According to the study of doping limits (r²SCAN+rVV10, against HSE06's band edges), Hg2CdSe3 in No. 9 has a n-type doping limit below the conduction-band bottom of -0.84 eV, a p-type doping limit above the valence-band top of -0.04 eV and a lower doping limit of -0.84 eV.